cubic zirconium nitride (ZrN) (#225), [110] compression with full transverse and shear relaxation; r²SCAN (remark: past the first instability in r2SCAN); d(Zr–N) of the most stretched bond at compressive strain εc = 22% 2.284 Å; d(Zr–N) of the most stretched bond at compressive strain εc = 24% 2.292 Å; d(Zr–N) of the most stretched bond at compressive strain εc = 26% 2.312 Å; d(Zr–N) of the most stretched bond at compressive strain εc = 28% 2.330 Å; d(Zr–N) of the most stretched bond at compressive strain εc = 28.5% 2.337 Å; d(Zr–N) of the most stretched bond at compressive strain εc = 29% 2.341 Å